DFT results

Task: estimate the r²SCAN result for titanium arsenide [P63/mmc] (uniaxial strain ε = +4.5% along [11-20]).
Answer: resistivity ρ at 300 K 42.9 μΩ·cm

Q: What does GGA-PBEsol give for InGa2As3 [Imm2] (remark: doubtful: the gap is so narrow that the bands may be crossed or inverted)?
A: The calculated band gap E_g is 0.03 eV.

Q: What does GGA-PBEsol give for TiNbWAl [P4mm]?
A: The lowest optical phonon frequency at Γ (imaginary shown as negative) is 154.7 cm^-1.

Q: What does GGA-PBEsol give for Ra4SO3 [C2/m]?
A: The ΔE_f is -2.18 eV/atom.

Task: estimate the PET-MAD-S 1.6 (machine-learned potential) result for In6N2P3As [P3m1].
Answer: ΔE_f -0.13 eV/atom

Task: estimate the r²SCAN result for Cu2CdSiSe2Te2 [C2].
Answer: average volume per atom 25.1 Å³/atom

Task: estimate the r²SCAN result for MgMoAu2 [P4/mmm] (keeping the MgMoIr2 lattice).
Answer: out-of-plane (c-axis) ρλ product 25.69 10⁻¹⁶ Ω m²

Q: What does HSE06+BSE give for ordered KTa0.5Nb2.5O8 [P1]?
A: The ground-state direct-exciton binding energy is 0.798 eV and the refractive index at λ = 589 nm from the Bethe–Salpeter equation is 2.300.